formula & case & method & remark & shift of the defect formation energy on +1.5% hydrostatic volume change, q = +1, Fermi level pinned at the valence band maximum [meV] & strain-induced shift in formation energy under +2% in-plane biaxial strain on (001), q = +1, EF = E_VBM [meV] & ΔE_form (+1% strain, uniaxial stress ∥ [100], q = +1, EF at VBM, most stable orientation) [meV] \\
\hline
anatase (titanium dioxide) & vanadium atom occupying a Ti lattice site, energetically preferred configuration in each charge state & DFT-HSE06 & an unsure charge correction; not checked against measurements & 24 & -16 & -9 \\